r²SCAN+rVV10 predicts that the etch step (*O)3SiF + Cl(g) → (*O)2SiClF + *O• (Cl• breaking the Si-O back bond, from the Si side) on amorphous SiO2 (4.1 F nm⁻²) (at a site where one Si atom starts bonded to F at 1.56, O at 1.61, O at 1.62, O at 1.63 Å, 1.45 nm² cell) (remark: one patch of a glass that a learned potential made; one site of one small amorphous model; the surface is metastable, as it has a lower form) has a Si-Cl distance at the transition state (a bond that the reaction forms) of 2.13 Å, a Si-O distance at the transition state (a bond that the reaction breaks) of 2.10 Å and a lower bound on the transition state's imaginary frequency of 97 cm-1. r²SCAN+rVV10 gives the etch step (*O)2(*SiCl)SiCl + Cl2(g) → (*O)2SiCl2 + *SiCl2 (Cl2 breaking the Si-Si dimer bond; O inserted in two of its back bonds) on Si(100)-(2×1), with one Cl on each dimer atom (1.18 nm² cell) a Si-Cl distance at the transition state (a bond that the reaction forms, shorter of two) of 2.80 Å, a Si-Cl distance at the transition state (a bond that the reaction forms, longer of two) of 4.28 Å, a Cl-Cl distance at the transition state (a bond that the reaction breaks) of 2.12 Å and a Si-Si distance at the transition state (a bond that the reaction breaks) of 2.62 Å.